{"formula": "cerium hexaboride", "sg": "Pm-3m, no. 221", "xc": "revPBE+D3", "spin moment of Ce [μB]": 0.66, "measured": "ordered moment = 0.7 μB (CaB6 type, for Ce, 1.3 K)"}